intermetallic TaAu$_{5}$ [C2/m, No. 12], +3% biaxial strain in the (001) plane, other dimensions held by r²SCAN → mean distance to the nearest neighbour 2.875 Å, shortest distance from Ta to its first shell of neighbours 2.855 Å, longest distance from Ta to its first shell of neighbours 3.096 Å
Zr2AsP [R3m] by GGA-PBEsol → formation energy -1.37 eV/atom
intermetallic Sr$_{2}$RhGa [R3m, No. 160] by SevenNet-l3i5 (machine-learned potential) → bulk modulus 18 GPa
Cs2PtF4Cl2 [I4/mmm], -2% uniaxial strain along [001] by DFT-LDA → computed band gap 1.80 eV